Task: estimate the r²SCAN+rVV10 result for Tl2HgUS4 (P2/m).
Answer: electron density of states mass 3.3 m_e, effective density of conduction states at 300 K 1.5e+20 per cm³, distance to the next conduction band 0.01 eV, hole mass 1.3 m_e, hole density of states mass 2.6 m_e and effective density of valence states at 300 K 1.1e+20 per cm³

Task: estimate the r²SCAN+rVV10 result for Ca2CuO2Br2 (I4/mmm).
Answer: electron density of states mass 2.5 m_e, effective density of conduction states at 300 K 1e+20 per cm³, distance to the next conduction band of its spin 3.20 eV, hole mass 0.58 m_e, hole density of states mass 2.4 m_e and effective density of valence states at 300 K 9.4e+19 per cm³